Compound, System, Method, Remark, Mean initial-state ΔE_B(O 1s) relative to the same atoms with no defect [eV]
a-InGaZnO4 (cooling rate 270 K/ps), "11 O atoms (those within 4 Å of the defect) at an O vacancy (charge +2; the missing O was bonded to 1 In and 2 Zn; nearest metals Zn at 2.6 Å, Zn at 2.7 Å, In at 3.1 Å, Zn at 3.5 Å and Ga at 3.6 Å)", r²SCAN, "not checked against measurements; a learned potential made the glass; includes a lasting rearrangement of the glass; without the cell's charged background, about 0.2 eV higher per unit of positive charge", 0.15